DFT results

We ran RPBE on F on Si's site in Ni2Si (Pnma) (remark: not checked against measurements) and found that its defect formation energy relative to the lowest-energy F site at the Ni-rich limit where a native defect becomes spontaneous is 0.00 eV, its defect formation energy relative to the lowest-energy F site at the Si-rich limit where a native defect becomes spontaneous is 2.37 eV and its E_f − E_f,min for F sites at mid-range chemical potentials is 0.84 eV.